Calculated properties

[r2SCAN meta-GGA] C8 Mo1 Si5 W2 [R3m], N substituting for C (site 7 of 8), dopant: N, 3.12%: DOS within ~0.4 eV of EF = 0.324 states/eV per atom